Simulation summary

Calculations on cubic ordered Ta0.25Nb0.75FeRuAl (P-43m) (temperature: 300, doping: 20) with r²SCAN with spin-orbit coupling yield an inertial (conductivity) effective mass at 300 K with 10²⁰ electrons/cm³ of 0.36 m_0, a peak thermoelectric power factor (PF) for electrons at 300 K with a constant relaxation time of 10 fs of 4.1 μW/(cm K²), a peak thermoelectric power factor (PF) for electrons along the most favorable axis at 300 K with a constant relaxation time of 10 fs of 4.1 μW/(cm K²), an inertial (conductivity) effective mass at 300 K with 10²⁰ holes/cm³ of 0.57 m_0, a p-type power factor maximised over carrier concentration at 300 K for a 10 fs scattering time of 13.9 μW/(cm K²) and a peak thermoelectric power factor (PF) for holes along the most favourable axis at 300 K with a constant relaxation time of 10 fs of 13.9 μW/(cm K²).
Calculations on tetragonal Sc15As8 (P-4m2) with DFT (r2SCAN) yield a surface energy γ of the lowest-energy face in its most stable termination of 0.97 J m-2 and a work function ϕ of the energetically favoured termination of the easiest-to-form crystal face of 4.05 eV.
Calculations on cubic Ba8ZnB6N12 (Fd-3m) with hybrid DFT (HSE06) yield a magnetic moment of 0.00 μB/atom.
With DFT (r2SCAN), we obtain for orthorhombic Zn3MoN4 (Pbca) a density of 5.88 g/cm^3, an energy relative to competing phases of 25 meV/atom and a crystal binding energy relative to isolated atoms of 3.98 eV per atom.
Calculations on LiTaO2 (P63/mmc) (compare: mixture) with BEEF-vdW against the same mixture yield a ΔE vs. competing-phase mixture (BEEF-vdW) of 20 meV/atom.
Calculations on a neutral O vacancy in triclinic MnSiAs2O6 (P-1) with r²SCAN+U yield a vacancy-induced change in total magnetic moment of 0.00 Bohr magnetons.
With DFT (r2SCAN), we obtain for a neutral In vacancy in rhombohedral In2Ti8N9 (R-3m) a vacancy-induced change in total magnetic moment of 0.00 Bohr magnetons.
With DFT (r2SCAN), we obtain for tetragonal CsLaRh4As4 (P4/mmm) a heat of formation of -0.85 eV per atom.
With r²SCAN+rVV10, we obtain for monoclinic BC35N2 (Cm) a heat of formation of -0.04 eV per atom.
With DFT (r2SCAN), we obtain for orthorhombic ordered LiMg0.4Cd0.4Zn0.2TeBr (Pmm2) a heat of formation of -1.22 eV per atom.
When NaTaO3 (Pnma) is measured, the band gap is 4.0 eV (perovskite, powder, solid-state synthesis at 850 °C). Calculations on orthorhombic NaTaO3 (Pnma) with hybrid DFT (HSE06) yield a theoretical energy band gap of 4.17 eV.
Calculations on hexagonal MgTeO3 (P6_322) with r²SCAN+rVV10 yield a magnetic moment of 0.00 μB/atom.
With hybrid DFT (HSE06), we obtain for orthorhombic ordered K0.5Na0.5C (Pnma) a theoretical energy band gap of 5.46 eV.
As measured, Rh (Fm-3m) has a band gap of 0 eV (a metal, no gap). Calculations on hexagonal close-packed Rh with DFT (r2SCAN) yield a theoretical energy band gap of 0.00 eV.
With DFT (r2SCAN), we obtain for monoclinic Co2Ge3(100) (C2/c) a vacuum work function of 4.57 eV.
With HSEsol, we obtain for monoclinic RhTaO4 (P2/c) a magnetic moment of 0.00 μB/atom.
With DFT (r2SCAN), we obtain for the (001) surface of Ga(OH)F2 (Pnma) a γ_surf of 0.71 J m-2.
Experiment gives CuAlTe2 (I-42d) a band gap of 2.06 eV (chalcopyrite, 300 K). Calculations on chalcopyrite CuAlTe2 with hybrid DFT (HSE06) yield a theoretical smallest valence-to-conduction band separation at the same k-point of 2.26 eV.
Calculations on tetragonal Co3Cu4 (I4/mmm) with DFT (r2SCAN) yield a density of 9.13 g/cm^3, an energy relative to competing phases of 53 meV/atom, a crystal binding energy relative to isolated atoms of 4.20 eV per atom and a N(EF) of 0.47 per eV per atom.
With DFT (r2SCAN), we obtain for trigonal Ti2MoTc2Co (P-3m1) a density of 8.61 g/cm^3, an energy relative to competing phases of 49 meV/atom, a crystal binding energy relative to isolated atoms of 5.73 eV per atom and a N(EF) of 0.52 per eV per atom.
Calculations on La2OsO5 (I4/m) with DFT-PBEsol yield a max. atomic moment of 0.29 Bohr magnetons, a μ0M of 0.00 T and an energy by which FM order is favored over the best competing order of -7 meV per magnetic atom.
Calculations on trigonal CsLuZn2Te4 (P-3m1) with r²SCAN+rVV10 yield a theoretical energy band gap of 1.35 eV.
With r²SCAN+U, we obtain for triclinic FeGa3O6 (P-1) a magnetic moment of 0.00 μB/atom.
Calculations on triclinic V2Mo4O17 (P-1) with hybrid DFT (HSE06) yield a theoretical energy band gap of 2.31 eV.